β-Ga2O3 (C2/m), interstitial Fe, charge +1, 3 unpaired electrons, no free-carrier scattering, 1e20 defects/cm³ | HSE06 (partly with r²SCAN force constants) + T-matrix and Boltzmann transport (remark: the same calculation in r2SCAN missed its lab check on dopants that give free carriers; the defect's scattering is probably a little low; leaves out scattering by the defect's spin or reorientation; rough, as an atom is too loosely held to be harmonic) | mean phonon-defect scattering rate from the force-constant change alone (1.5 THz) 2.7 ns⁻¹ | mean phonon-defect scattering rate from the force-constant change alone (2 THz) 24 ns⁻¹ | mean phonon-defect scattering rate from the force-constant change alone (3 THz) 93 ns⁻¹ | mean phonon-defect scattering rate from the force-constant change alone (4 THz) 93 ns⁻¹ | mean phonon-defect scattering rate from the force-constant change alone (6 THz) 100 ns⁻¹
tetragonal P42/nmc Hf0.5Zr0.5O2 with Ga and Nb substituting 12.5% and 12.5% of the cations, respectively, stress-free, Hf12Zr12Ga4Nb4O64 SQS supercell, one configuration | r²SCAN+rVV10 (remark: this method missed its lab check; the tetragonal cell is distorted, and is tetragonal only on average) | energy relative to the polar Pca21 phase -14.8 meV per formula unit
gas-phase reaction TiCl4 + SiH4 → TiHCl3 + SiH3Cl | ωB97M(2)//PBE0-D3(BJ) (remark: not checked against measurements) | reaction enthalpy at 298 K 95.8 kJ/mol
H atom adsorbed on the Mo(321) surface | r²SCAN+rVV10//rev-vdW-DF2 (remark: the same calculation in rev-vdW-DF2 missed its lab check) | formation energy (against H2(g)) -0.90 eV
ordered Hf0.5Zr0.5O2 (P-1), titanium substitutional on hafnium, ordered alloy, chemical potentials referenced to the elemental phases | rev-vdW-DF2 with HSE06 band edges (remark: not checked against measurements) | formation energy with Fermi level in mid gap 1.69 eV | most stable charge with Fermi level in mid gap 0.00 e
amorphous In-Ga-Zn-O (In:Ga:Zn = 10:1:1), O atom (of a hydroxyl; neighbours In at 2.12 Å (which has 6 O), In at 2.27 Å (5 O), In at 2.31 Å (6 O); H at 1.002 Å; 1.0 Å from the defect) at interstitial H (charge +1; as a hydroxyl; nearest metals In at 2.7 Å, In at 2.7 Å, In at 2.8 Å, In at 2.8 Å and In at 2.9 Å) | r2SCAN (remark: not checked against measurements; a learned potential made the glass; without the cell's charged background, about 0.2 eV higher per unit of positive charge; with the core hole its sign may differ) | initial-state O 1s binding-energy shift (relative to its element's mean in the defect-free film) 1.02 eV | initial-state O 1s binding-energy shift (relative to the same atom without the defect) 1.50 eV
interstitial C at the Σ5 (310)[001] symmetric tilt grain boundary in θ-CuAl2, solute coverage of one atom per 0.91 nm² | RPBE (remark: not checked against measurements) | Rice-Wang change in the work of separation per solute atom (negative if embrittling) (solute left where the cleavage finds it) -0.24 eV
[Hf(HPO4)(OH)4(H2O)]²⁻ dissolved in water, octahedral, singlet, ligand bound by 1 phosphoryl O, protonated at phosphoryl O; ligand, in any protonation state: phosphate | ωB97M-V/SMD//B3LYP-D4 with no outer waters | intrinsic atomic orbital charge on Hf 1.67 e | intrinsic atomic orbital charge on the HPO4 ligand -1.64 e | mean intrinsic atomic orbital charge per hydroxide ligand -0.52 e | intrinsic atomic orbital charge on the water ligand 0.06 e | intrinsic atomic orbital charge on the most positive H 0.418 e